Simulation summary

Si(111):H (1 H per top Si), etch step (*Si)GeH2(OH) + H2O(g) → *SiH + GeH2(OH)2(g) (H2O breaking the last Ge-Si back bond), 1.15 nm² cell | r2SCAN+rVV10 (remark: its k-points omit Γ, so the gap may be too wide; the reference surface relaxed to a lower form) | lowest unoccupied energy level of the slab relative to vacuum after the reaction step and removal of any gaseous product -3.62 eV